Calculated properties

monoclinic Bi7SbSe12 (Pm, No. 6) | PET-OMAD-S+D3(BJ) (machine-learned potential) | formation energy -0.36 eV per atom
tetragonal Mg3Cd2ZnTe6 (P-4m2, No. 115), [001] axis strained uniaxially by +1.5% | PBEsol | energy relative to the unstrained cell 0.546 meV/atom | uniaxial stress, positive in tension 0.389 GPa